First-principles data

At the r²SCAN level, the neutral Se vacancy (V_Se) (next to 1 Ge, 2 In and 1 Sn) in SnGeIn4Se8 [R3m] (28-atom simulation cell, with respect to the elemental phases) (remark: doubtful: it includes the strain energy of another functional's geometry) shows a formation energy of 1.03 eV.

At the r²SCAN level, Mn8Co10NiPd intermetallic [I4/mmm] shows a calculated band gap of 0.00 eV.

At the r²SCAN level, a neutral Al antisite on the Ga site (Al_Ga) (site 2 of 3) in gallium aluminum arsenide (Ga6AlAs7) [C2] (56-atom host supercell) shows a mean outward shift of the defect site's first shell of neighbours of 0.000 Å and a largest shift of a host atom of 0.003 Å.

At the GGA-PBEsol level, a (010) slab of CaMgAuIn intermetallic [Cmc21] (thickness t = 15.6 Å) shows a work function of 2.87 eV.

At the HISS level, Cl at the O position (Cl_O) in gadolinium tin oxide (GdSnO) [P4/nmm] (on 1 of 8 sublattice sites) shows a density of states within about 0.4 eV of the Fermi level of 0.178 states/eV per atom, a spin polarisation near the Fermi level of 4.94 % and a largest spin moment on one atom of 6.937 μB.

According to HISS, a CaCdPH(11-20) slab [P63mc] (thickness t = 4.2 Å) (remark: doubtful: it includes the strain energy of another functional's geometry) has a surface energy of 0.68 J/m².

According to r2SCAN-L, MgSc2Zn intermetallic [P4mm] has a density of states within about 0.2 eV of the Fermi level of 1.071 states/eV per atom and a mean Fermi velocity of 2.912 10⁵ m/s.

According to GGA-PBEsol, potassium aluminum oxide (K3AlO3) [C2/m] has a calculated widest gap near the Fermi level of 3.087 eV and a calculated gap between filled and empty levels of 3.087 eV.

According to r²SCAN, a (100) slab of Ba2SrAg intermetallic [Pnma] (thickness t = 4.2 Å) has a work function of 2.28 eV.

According to HSE, a (100) slab of zirconium tungsten germanide (Zr2WGe2) [P4/mbm] (thickness t = 10.2 Å) (remark: doubtful: it includes the strain energy of another functional's geometry) has a surface energy of 2.51 J/m².

At the r2SCAN+rVV10+SOC level, strontium tin arsenide (SrSn2As2) [R-3m] shows a calculated gap between filled and empty levels of 0.040 eV.

At the r2SCAN+SOC level, P at the N position (P_N) in V4In2CN [P-3m1] (on 1 of 4 sublattice sites) shows a density of states within about 0.4 eV of the Fermi level of 0.734 states/eV per atom.

At the LDA+U level, Hg at the Ga position (Hg_Ga) in delafossite CuGaO2 [R-3m] (25% Hg doping) (remark: doubtful) shows a net spin moment of the cell of 0.167 μB and a largest spin moment on one atom of 0.030 μB.

At the r2SCAN+rVV10 level, Mn8Os2SiGe [C2/m] shows a net magnetic moment of 2.27 μB per atom.

According to r²SCAN, a (110) slab of scandium zinc nitride (Sc3ZnN) [Cmcm] (thickness t = 12.5 Å) has a density of states within about 0.2 eV of the Fermi level of 0.827 states/eV per atom.

According to WC, Pd8Sn3Pb intermetallic [Pm] (remark: doubtful: it includes the strain energy of another functional's geometry) has an energy of mixing from Pd2Sn and Pd2Pb in the Pnma structure of 6.697 meV/atom.

According to LDA, Te substituting for Se (site 1 of 2) in a sheet of In2SSe2 (1 in 8) has an ionization potential of 5.98 eV.

At the r²SCAN level, Br at the I position (Br_I) in a sheet of ThNI (12.5% Br doping) shows an ionization potential of 6.20 eV.

According to HSE, a (001) slab of scandium niobium oxide (ScNb2O6) [P21/c] (thickness t = 11.3 Å) has a calculated smallest direct gap of 1.810 eV.

According to GGA-PBEsol, VPd11 intermetallic [Cmmm] has a lowest optical phonon at the zone centre (negative if imaginary) of 108.9 cm⁻¹.

According to HSE, rubidium scandium fluoride (Rb3ScF6) [Fm-3m] has a volume of 20.3 Å³ per atom.

According to LDA, a (001) slab of hafnium sulfide (Hf4S) [P2/c] (thickness t = 5.7 Å) (remark: doubtful: it includes the strain energy of another functional's geometry) has a surface energy of 2.02 J/m².

According to r²SCAN, the (100) surface of GaB2As2Sb [Imm2] (5.3 Å film) has a surface energy of 0.81 J/m².

According to GGA-PBEsol, Co5Cu2 intermetallic [R-3m] has an elastic constant C13 of 113.0 GPa, an elastic constant C33 of 391.3 GPa, an elastic constant C44 of 81.24 GPa, a largest spin moment on one atom of 1.642 μB, a Poisson's ratio (Hill average) of 0.304 and a longitudinal speed of sound in a polycrystal of 6.058 km/s.

According to r²SCAN, GaAl3N2P2 [P3m1] has a lattice constant a of 3.503 Å and a lattice constant c of 11.54 Å.

At the r²SCAN level, MnFe3PtNi3 [Cm] (remark: not the ground state) shows a net magnetic moment of 1.91 μB per atom.

According to GGA-PBEsol, the (110) surface of Cu7Al3 [C2/m] (10.7 Å film) has a work function of 4.57 eV.

At the HSE level, a (001) slab of aluminum vanadium oxide (AlVO4) [C2/m] (thickness t = 18.1 Å) shows a calculated band gap of 3.60 eV.

According to r2SCAN+rVV10, a (110) slab of MnRh2Al intermetallic [Fm-3m] (thickness t = 6.3 Å) has a density of states within about 0.2 eV of the Fermi level of 0.591 states/eV per atom and a largest spin moment on one atom of 4.190 μB.

At the HSE level, Sc5SiSe2S2 [C2/m] shows a density of states within about 0.4 eV of the Fermi level of 0.358 states/eV per atom and an energy of mixing from Sc5SiSe4 and Sc5SiS4 in the I4/m structure of 10.15 meV/atom.

At the r²SCAN level, a (100) slab of CaPdBi intermetallic [Pnma] (thickness t = 3.7 Å) shows a work function of 3.42 eV.

According to SOGGA, a (11-20) slab of CoNiCu3 intermetallic [R3m] (thickness t = 3.7 Å) has a density of states within about 0.2 eV of the Fermi level of 0.988 states/eV per atom, a spin polarisation near the Fermi level of -60.35 % and a largest spin moment on one atom of 1.923 μB.